Within PBE0-D3(BJ)//ωB97X-D3(BJ), dissociative electron ionisation of an isolated BClBr molecule giving neutral BBr, Cl⁺ and 2 outgoing electrons (remark: not checked against measurements) is found to have a thermochemical onset at 0 K of 16.82 eV.

Within LAK + Landauer transport, the (111)-oriented fcc Ag/fcc Ir bimetallic interface (from bottom to top, interface supercell of 12:13 surface cells, strain no more than 1.3%, close-packed rows 16° off those of the crystal before) (remark: the same calculation in r2SCAN missed its lab check; an idealized interface) is found to have a RA of 0.739 fΩ m², an average probability that an electron coming from the lower Ag is reflected of 27.3 %, an average probability that an electron coming from the upper Ir is reflected of 65.5 % and an areal Landauer conductance of 0.6277 ×10¹⁵ S/m².

The reaction Hf(NMe2)4 → Hf(NMe2)3* + NMe2* (Hf(NMe2)4 = tetrakis(dimethylamido)hafnium) at a full inhibitor layer of hexafluoroacetylacetone (enol) (bound by Hhfac → C5HO2F6* + ½ H2; 2.7 per nm²) on bare Cu(111) slab (at a gas pressure of 10 Pa, in a 1.48 nm² simulation cell) was studied in transition-state theory on rev-vdW-DF2//r2SCAN+rVV10 (remark: not checked against measurements; from a constrained structure, not a true saddle; the inhibitors move aside, over an unknown barrier; with estimated vibrations), where its lg(k/s⁻¹) for the reaction starting from the adsorbed state, 250 °C equals -11.2.

Within LAK on r2SCAN geometries, an O atom (bonded to 2 In and 2 Zn; 2.63 Å from the defect) at an O vacancy holding two H (charge 0; as two H on metals; the missing O was bonded to 2 In, 1 Ga and 1 Zn; nearest metals Ga at 2.0 Å, In at 2.4 Å, Zn at 2.4 Å, In at 2.5 Å and In at 3.2 Å) in amorphous In-Ga-Zn oxide (In:Ga:Zn = 4:1:1) (remark: such values missed their lab check; a learned potential made the glass) is found to have a C_Q(¹⁷O) of 2.87 MHz.

an O vacancy with added N near the interface of monoclinic HfO2(001) on amorphous SiO2 (d = 0.2 Å from interface 1 into m-HfO2) was studied in HISS (remark: one site in one model; the defect moves or rebonds away from this site; not checked against measurements), where its passivation reaction energy (negative if exothermic) exchanging atoms with N2 molecules (Fermi level at mid-gap of monoclinic HfO2) equals 2.66 eV and its passivation reaction energy (negative if exothermic) from NH3, releasing 3/2 H2 (Fermi level at mid-gap of monoclinic HfO2) equals 3.89 eV.

electron-impact ion-pair formation from gas-phase Ga(OAc)3 yielding Ga(OAc)2⁺ and OAc⁻ was studied in PBE0-D3(BJ)//ωB97X-D3(BJ) (remark: not checked against measurements), where its thermochemical onset at 0 K equals 7.77 eV.

Within rev-vdW-DF2, the reaction CH3OH* → CH2OH* + H* on Si-terminated IrSi(011) (axes b < a < c) (remark: this method missed its lab check) is found to have an activation energy from the adsorbed reactant of 1.47 eV and an E_TS − E(gas-phase reactant) of 0.49 eV.

Within r2SCAN+rVV10, the etch step COF2(g) → COF (on 1 Ga and 1 O) + F (on 2 Zn) (COF2 breaking its C-F bond) on bare a-InGaZnO4 (1.16 nm² slab model) (remark: not checked against measurements; one patch of a glass that a learned potential made; the path starts from an adduct) is found to have a ΔE_ads prior to reaction (< 0 when bound) of -1.48 eV.